DFT results

r2SCAN gives FeSeS (Pmn21) a highest phonon frequency of 434 cm-1, a highest longitudinal phonon frequency at gamma of 434 cm-1, a mean phonon frequency of 268 cm-1, a Debye temperature of the mean phonon frequency of 514 K, a widest phonon gap of 6 cm-1 and a zero point energy of 49.8 meV/atom.
r2SCAN predicts that Sc3CuO (Cmcm) has a highest phonon frequency of 386 cm-1, a mean phonon frequency of 220 cm-1, a Debye temperature of the mean phonon frequency of 423 K, a widest phonon gap of 0 cm-1, a zero point energy of 41.0 meV/atom and an isochoric specific heat at 298 K of 0.524 J/(g K).
r2SCAN gives CuCo4InSe8 (F-43m) a highest phonon frequency of 294 cm-1, a highest longitudinal phonon frequency at gamma of 294 cm-1, a mean phonon frequency of 188 cm-1, a Debye temperature of the mean phonon frequency of 361 K, a widest phonon gap of 13 cm-1 and a zero point energy of 35.0 meV/atom.
r2SCAN gives Mg3CdO4 (Cmmm) a highest phonon frequency of 660 cm-1, a highest longitudinal phonon frequency at gamma of 660 cm-1, a mean phonon frequency of 338 cm-1, a Debye temperature of the mean phonon frequency of 648 K, a widest phonon gap of 0 cm-1 and a zero point energy of 62.8 meV/atom.
r2SCAN gives alpha-Sr2GeN2 (remark: may be too low, without LO-TO splitting) a highest phonon frequency of 657 cm-1.
r2SCAN predicts that SrP3 (C2/m) has a highest phonon frequency of 463 cm-1, a mean phonon frequency of 234 cm-1, a Debye temperature of the mean phonon frequency of 449 K, a widest phonon gap of 33 cm-1, a zero point energy of 43.5 meV/atom and an isochoric specific heat at 298 K of 0.486 J/(g K).
r2SCAN gives Cu3AsSeS3 (Cm) (remark: may be too low, without LO-TO splitting) a highest phonon frequency of 330 cm-1.
r2SCAN gives Hf6Ni16Si7 (Fm-3m) a highest phonon frequency of 421 cm-1, a mean phonon frequency of 222 cm-1, a Debye temperature of the mean phonon frequency of 427 K, a widest phonon gap of 54 cm-1, a zero point energy of 41.4 meV/atom and an isochoric specific heat at 298 K of 0.294 J/(g K).